HSE06 with r2SCAN's spin-orbit shift predicts that MoS2 on PdSe2 has a theoretical band gap Eg of PdSe₂ of 2.252 eV and a theoretical band gap Eg of MoS₂ of 2.074 eV. HSE06 with r2SCAN's spin-orbit shift gives Mo0.25W0.75Te2 on PtTeS (remark: unreliable, as it has next to no gap) a theoretical band gap Eg of PtTeS of 1.230 eV and a theoretical band gap Eg of Mo₀.₂₅W₀.₇₅Te₂ of 1.223 eV. HSE06 with r2SCAN's spin-orbit shift predicts that 1L-SnS/1L-ZrSe₂ (remark: unreliable, as it has next to no gap) has a theoretical band gap Eg of ZrSe₂ of 1.075 eV and a theoretical band gap Eg of SnS of 2.126 eV. HSE06 with r2SCAN's spin-orbit shift gives 1L-WSeTe/1L-MoSeTe a theoretical band gap Eg of MoSeTe of 1.592 eV and a theoretical band gap Eg of WSeTe of 1.493 eV. HSE06 with r2SCAN's spin-orbit shift predicts that PbFI on TiNBr has a theoretical band gap Eg of TiNBr of 1.597 eV and a theoretical band gap Eg of PbFI of 2.774 eV. HSE06 with r2SCAN's spin-orbit shift gives 1L-PtSeTe/1L-MoSe₂ a theoretical band gap Eg of MoSe₂ of 1.795 eV and a theoretical band gap Eg of PtSeTe of 1.131 eV. HSE06 with r2SCAN's spin-orbit shift predicts that 1L-Mo₀.₅W₀.₅Te₂/1L-PtSTe has a theoretical band gap Eg of PtSTe of 1.230 eV and a theoretical band gap Eg of Mo₀.₅W₀.₅Te₂ of 1.286 eV. HSE06 with r2SCAN's spin-orbit shift predicts that SnS on CdI2 has a theoretical band gap Eg of CdI₂ of 3.116 eV and a theoretical band gap Eg of SnS of 2.126 eV. HSE06 with r2SCAN's spin-orbit shift predicts that 1L-InSe/1L-Mo₀.₂₅W₀.₇₅Te₂ has a theoretical band gap Eg of Mo₀.₂₅W₀.₇₅Te₂ of 1.223 eV and a theoretical band gap Eg of InSe of 2.388 eV. HSE06 with r2SCAN's spin-orbit shift gives 1L-Mo₀.₂₅W₀.₇₅Se₂/1L-HfSe₂ a theoretical band gap Eg of HfSe₂ of 1.132 eV and a theoretical band gap Eg of Mo₀.₂₅W₀.₇₅Se₂ of 1.741 eV. HSE06 with r2SCAN's spin-orbit shift gives 1L-InSe/1L-CdPSe₃ a theoretical band gap Eg of CdPSe₃ of 2.368 eV and a theoretical band gap Eg of InSe of 2.388 eV. HSE06 with r2SCAN's spin-orbit shift predicts that 1L-Mo₀.₇₅W₀.₂₅Te₂/1L-WSe₂ has a theoretical band gap Eg of WSe₂ of 1.720 eV and a theoretical band gap Eg of Mo₀.₇₅W₀.₂₅Te₂ of 1.328 eV. HSE06 with r2SCAN's spin-orbit shift predicts that WTeSe on PtSTe has a theoretical band gap Eg of PtSTe of 1.230 eV and a theoretical band gap Eg of WTeSe of 1.493 eV. HSE06 with r2SCAN's spin-orbit shift predicts that 1L-Cu₂WS₄/1L-MoSi₂N₄ has a theoretical band gap Eg of MoSi₂N₄ of 2.396 eV and a theoretical band gap Eg of Cu₂WS₄ of 2.485 eV. HSE06 with r2SCAN's spin-orbit shift gives 1L-PtSTe/1L-PdS₂ a theoretical band gap Eg of PdS₂ of 2.214 eV and a theoretical band gap Eg of PtSTe of 1.230 eV. HSE06 with r2SCAN's spin-orbit shift gives In2Se3-tet on MoSeTe a theoretical band gap Eg of MoSeTe of 1.592 eV and a theoretical band gap Eg of In₂Se₃-tet of 1.504 eV. HSE06 with r2SCAN's spin-orbit shift gives InSe on WS2 a theoretical band gap Eg of WS₂ of 2.044 eV and a theoretical band gap Eg of InSe of 2.388 eV. HSE06 with r2SCAN's spin-orbit shift gives 1L-HfS₂/1L-MoSTe (remark: unreliable, as it has next to no gap) a theoretical band gap Eg of MoSTe of 1.490 eV and a theoretical band gap Eg of HfS₂ of 2.007 eV. HSE06 with r2SCAN's spin-orbit shift gives 1L-Mo₀.₇₅W₀.₂₅Se₂/1L-WTeSe a theoretical band gap Eg of WTeSe of 1.493 eV and a theoretical band gap Eg of Mo₀.₇₅W₀.₂₅Se₂ of 1.776 eV. HSE06 with r2SCAN's spin-orbit shift predicts that PtTeS on HfS2 has a theoretical band gap Eg of HfS₂ of 2.007 eV and a theoretical band gap Eg of PtTeS of 1.230 eV. HSE06 with r2SCAN's spin-orbit shift predicts that 1L-Mo₀.₂₅W₀.₇₅S₂/1L-HfSeS has a theoretical band gap Eg of HfSeS of 1.411 eV and a theoretical band gap Eg of Mo₀.₂₅W₀.₇₅S₂ of 2.048 eV. HSE06 with r2SCAN's spin-orbit shift predicts that 1L-In2Se3-tet/1L-MgAl₂Se₄ has a theoretical band gap Eg of MgAl₂Se₄ of 2.101 eV and a theoretical band gap Eg of In₂Se₃-tet of 1.504 eV. HSE06 with r2SCAN's spin-orbit shift gives PtSeTe on ZrSSe (remark: unreliable, as it has next to no gap) a theoretical band gap Eg of ZrSSe of 1.376 eV and a theoretical band gap Eg of PtSeTe of 1.131 eV. HSE06 with r2SCAN's spin-orbit shift predicts that 1L-ZrNI/1L-ZrNCl has a theoretical band gap Eg of ZrNCl of 2.881 eV and a theoretical band gap Eg of ZrNI of 1.168 eV.